HgLi2Br4 (Ama2, orthorhombic) by PET-OMAD-S (machine-learned potential) -> relative energy E_rel (reference: I-42m ordering) 12.46 meV atom⁻¹
ZrCu2BeS4 (Ama2, orthorhombic) by mBEEF (remark: doubtful: it includes the strain energy of another functional's geometry) -> relative energy E_rel (reference: I-42m ordering) -14.36 meV atom⁻¹